DFT results

Formula; Symmetry; Case; Theory; Result
Rb2C6O4Br2·2H2O; P21/c; (101) facet, Br-terminated, with half a plane of H and O beneath, from the bulk band edges; r2SCAN+rVV10; VBM depth below vacuum 5.1 eV
MgO; Fm-3m; gallium-on-magnesium substitution complexed with a fluorine-on-oxygen substitution (Ga_Mg–F_O); DFT-HSE06; "metastable (+/2+) level relative to the valence band maximum 4.84 eV; metastable (+/2+) level's depth below the conduction band minimum 1.70 eV; metastable (0/+) level relative to the valence band maximum 4.54 eV; metastable (0/+) level's depth below the conduction band minimum 2.00 eV"
Sc3HfCo4; Pmmm; (011) facet, terminated by half a plane of ScCo, with ScCo and HfCo beneath; DFT-r2SCAN; azimuthally averaged tensile surface stress 1.0 N/m
quadruple perovskite BiMn7O12; Cm; -; DFT-r2SCAN; "shortest Mn–O distance 1.91 Å; shortest Bi–O distance 2.37 Å"